Simulation summary

## RbNaSnO₃ (C2/c, No. 15)
r²SCAN+rVV10 results
density: 4.77 g/cm³
energy above competing phases: 42 meV/atom
cohesive energy: 4.19 eV/atom

## Li₂O₂ (lithium peroxide) (R3̄, No. 148)
r2SCAN results
density: 1.76 g/cm³
cohesive energy: 3.62 eV/atom
expt.: Li2O2 (P63/mmc): density 2.3 g/cm³

## AuTh2ON (I-4m2)
r2SCAN results
net moment: 0.00 μB per atom

## K₂CaGe₂Te₂O₁₂ (C2/m, No. 12)
HSE06+D3 results
energy of formation: -1.60 eV per atom

## Cs₂Hg₃Ge₂S₈ (P1̄, No. 2)
r²SCAN+rVV10, averaged at 300 K results
mean hole mass: 1.78 mₑ

## LaPd₂Al₃ (P6/mmm, No. 191)
r2SCAN results
resistivity at 300 K of a square wire 8 nm wide in r2SCAN: 26.7 μΩ cm

## RbCaHF2 (P4/mmm)
r²SCAN+rVV10 results
volume: 17.4 Å³ per atom

## Be₂HfN₂ (P6₃/mmc, No. 194)
LDA results
depth of absorption at 30.4 nm by TDDFT: 11.9 nm
depth of absorption at 58.4 nm by TDDFT: 7.7 nm
reflectance at 30.4 nm by TDDFT: 2.18 %
reflectance at 58.4 nm by TDDFT: 25.9 %

## Li₂Rh₂PdZn (P6̄m2, No. 187), element: Li
r2SCAN results
binding energy of the loosest Li atom: 1.35 eV
voltage for the loosest Li atom: 1.35 V
volume that the loosest Li atom takes up: 2.7 Å³
change of the cell's net moment with one Li atom removed: 0.54 μB

## SrCuAu (P-6m2)
r²SCAN+rVV10 results
volume: 23.3 Å³ per atom

## ZrNiPt2 (P4/mmm)
PBEsol results
volume: 14.9 Å³ per atom

## Li₂PdI₆ (C2/m, No. 12)
HSE06 with spin-orbit coupling results
calculated band gap: 1.36 eV

## C15 ScAl₂
PBEsol results
resistivity at 300 K of a square wire 8 nm wide: 35.0 μΩ cm

## KNa2B3O6 (Cc)
r2SCAN results
static permittivity: 7.2

## TlLuS2 (R-3m)
r2SCAN results
density: 7.32 g/cm³
energy above competing phases: -37 meV/atom
cohesive energy: 4.74 eV/atom

## orthorhombic CuS (Cmcm)
r²SCAN+rVV10 results
net moment: 0.00 μB per atom

## Sm₂VO₄(PO₄) (Pc, No. 7)
r2SCAN results
remark: 4f moments left out
net moment: 0.00 μB per atom

## HfCuSi₂ (P4/nmm, No. 129)
phonons alone in PBEsol, at 300 K results
mean free path of electrons at 300 K: 8.5 nm

## LuIn₆P₇S₂₈ (I4̄, No. 82)
a learned potential, harmonic, on a structure that the potential relaxed and DFT didn't results
lowest optical phonon at Γ (negative if imaginary) by a learned potential: 20 cm⁻¹
highest phonon at Γ without the LO shift by a learned potential: 583 cm⁻¹
lowest phonon among the waves that double the cell (negative if imaginary) by a learned potential: -23 cm⁻¹
most imaginary phonon (negative, or 0 if there is none) by a learned potential: -23 cm⁻¹
top of the phonon spectrum by a learned potential: 599 cm⁻¹

## GaSeI (Pmn2₁, No. 31)
HSE06+D3 results
energy of formation: -0.64 eV per atom

## K2Ag2Cl (P4/mmm)
vdW-DF3-opt2 results
net moment: 0.00 μB per atom

## Ga2SiO5 (P-1)
PBE0 results
calculated band gap: 6.36 eV

## ZrNBr (Pmmn)
rev-vdW-DF2 results
net moment: 0.00 μB per atom

## ThHf3O8 (P1)
r2SCAN results
volume: 12.6 Å³ per atom